Calculated properties

## Ga3Al2N4P [R3m, rhombohedral]
hybrid DFT (HSE06) results
enthalpy of formation: -0.69 eV per atom